Computed values

Crystal  Symmetry  Case  Functional  Remark  Result
Fe₂P₂O₇ (iron(II) diphosphate)  P2₁/c  (010) slab, film 9.8 angstroms in thickness  r2SCAN+rVV10  -  magnetic moment 0.73 μ_B/atom
FeGe2  I4/mcm  Ni substituting for Ge, 1 in 16  r2SCAN  -  cell length a 5.908 angstrom; c 4.860 angstrom; mean dopant–neighbour distance over the 15 closest atoms 2.837 angstrom; ΔV/V (per-atom volumes) -1.617 %
Sr₂ZnGa₄Al₃  P4̄m2  neutral missing Ga atom (V(Ga)) (site 1 of 3), 30-site supercell  r2SCAN+SOC  -  electronic DOS in a window of about ±0.4 eV centered on the Fermi energy 0.273 states/eV per atom
InGa₄AlP₆  Pmm2  neutral missing P atom (V(P)) (site 1 of 6), 24-atom host supercell, chemical potentials taken from the elemental phases  r2SCAN  -  ΔE_f 3.48 eV
Rb₂K₂BeAs₂ (112̄0) surface  R3̄m  film 8.5 angstroms in thickness  r2SCAN  -  calculated E_g^dir 0.530 eV
Be₂Ru (101̄0) surface  P6₃/mmc  film 3.7 angstroms in thickness  r2SCAN  -  electronic DOS in a window of about ±0.2 eV centered on the Fermi energy 0.593 states/eV per atom
MoPt2  Immm  -  optB88-vdW  -  electronic DOS in a window of about ±0.2 eV centered on the Fermi energy 0.639 states/eV per atom; average electron speed at the Fermi level 5.155 10⁵ m/s
CsAuC₂ (110) surface  P4/mmm  film 10.0 angstroms in thickness  PET-MAD-S 1.6 (machine-learned potential)  -  specific surface energy 0.16 J/m2
MnFe₂Ni₃ (100) surface  C2/m  film 7.4 angstroms in thickness  r2SCAN  -  magnetic moment 2.06 μ_B/atom
Hf₂ZrSe₄Te₂  Cm  two-dimensional structure, 1-layer slab  LDA  -  electronic DOS in a window of about ±0.2 eV centered on the Fermi energy 0.165 states/eV per atom
ZrMnGe  I4/mmm  (001) surface, 13.5 Å film  HSE06  -  electronic DOS in a window of about ±0.2 eV centered on the Fermi energy 0.449 states/eV per atom; spin polarisation near the Fermi level -11.62 %; max. atomic spin moment m_s 3.967 Bohr magnetons
MnNi₃Ga₂  P3̄m1  -  LDA  doubtful: it includes the strain energy of another functional's geometry  ΔH_f -0.34 eV/atom
SrHg2InBi  C2/m  -  PBEsol  -  electronic DOS in a window of about ±0.4 eV centered on the Fermi energy 0.311 states/eV per atom
Ti₂CrRh  P4/mmm  -  LDA  -  electronic DOS in a window of about ±0.2 eV centered on the Fermi energy 0.768 states/eV per atom; average electron speed at the Fermi level 3.265 10⁵ m/s; Hill shear modulus 81.20 GPa; Young's modulus E in the Hill approximation 216.1 GPa; elastic constant C11 332.2 GPa; elastic constant C12 167.3 GPa
Y₂Zr₂N₃ (001) surface  C2/m  film 16.6 angstroms in thickness  HSE06  -  electronic DOS in a window of about ±0.2 eV centered on the Fermi energy 0.378 states/eV per atom
Ir₂Si (311) surface  Fm3̄m  film 11.8 angstroms in thickness  r2SCAN  -  work function φ 4.88 eV
RuCoGa₂  Fm3̄m  -  r2SCAN  -  electronic DOS in a window of about ±0.2 eV centered on the Fermi energy 0.321 states/eV per atom; average electron speed at the Fermi level 6.798 10⁵ m/s
Cu₂GeTe₃ (copper germanium telluride)  Cm  substitutional B impurity at the Ge site (B(Ge)), 1/5 substitution  r2SCAN  -  energy of substitution 0.94 eV
MgSc4Ag  -  (101) film, about 13 Å thick  r2SCAN  -  electronic DOS in a window of about ±0.2 eV centered on the Fermi energy 1.558 states/eV per atom
CaSn₂O₃  Pnma  -  HSE06+D3  -  calculated VBM–CBM gap 2.24 eV
Cs₂Rb₂Ag₂PAs  Pm  -  HLE16  -  electron band mass 0.40 m_e
Ti₂NbMoC₄  R3̄m  -  HISS  -  calculated VBM–CBM gap 0.00 eV
Sc₂Ru₃Ni  R3̄m  -  r2SCAN  -  cell volume per atom 15.5 Å3/atom
SmTl  Pm-3m  (110) surface, 5.5 Å film  PBEsol+SOC  -  work function φ 3.03 eV
TiNb₅Co₄Ni₂  Imm2  -  PET-OMat-S (machine-learned potential)  -  cell volume per atom 14.2 Å3/atom
SrCuInSe₃ (010) surface  P2₁/m  film 4.0 angstroms in thickness  r2SCAN+D3(BJ)-ATM  -  ionization energy 5.28 eV
SrInP  Pnma  (100) surface, 7.4 Å film  PBEsol  -  electronic DOS in a window of about ±0.2 eV centered on the Fermi energy 0.399 states/eV per atom
CaPdAs₂  P2₁/m  -  r2SCAN  -  cell length a 4.279 angstrom; cell length b 4.685 angstrom; c 8.589 angstrom
HfMoO₅  C2/c  -  PBEsol  doubtful: it relaxed to a cell whose proportions differ from the given one's by over 8%  ε(0) 23.6
Li₈Be₄SnGe₃  P4̄3m  -  r2SCAN  -  electron band mass 0.30 m_e
NbPt9Zn2  P4/mmm  neutral Pt vacancy (site 3 of 4), 24-atom cell  r2SCAN  -  mean outward displacement of first-shell atoms from the defect site -0.025 angstrom; maximum atomic displacement in the host lattice 0.054 angstrom
Pd₃Rh₄PtAg₄  Cm  -  r2SCAN  -  D_calc 12.33 g/cc; mean nearest-neighbour (NN) spacing 2.692 angstrom; cell length a 9.571 angstrom; cell length b 5.529 angstrom; c 8.391 angstrom; conventional unit-cell parameter β 124.6 deg